We ran GGA-PBE on TaW (Imma) and found that its lattice constant a is 3.234 Å, its lattice constant b is 4.562 Å, its lattice constant c is 9.266 Å, its density is 17.73 g/cm³, its mean distance to the nearest neighbour is 2.773 Å and its shortest distance from W to another atom is 2.748 Å.
We ran r²SCAN on monoclinic SnGeBiSb$_{3}$Te$_{8}$ (Pm) and found that its lattice constant a is 7.489 Å, its lattice constant b is 4.344 Å, its lattice constant c is 14.18 Å, its density is 6.550 g/cm³, its mean distance to the nearest neighbour is 2.930 Å and its β of the conventional cell is 101.0 °.